Computed values

monoclinic CaTaO2N (Cc)
functional: HSE06 hybrid DFT
calculated band gap: 3.37 eV
experiment: CaTaO2N (perovskite, Pnma): optical gap = 2.4 eV (powder, from absorption onset wavelength, diffuse reflectance)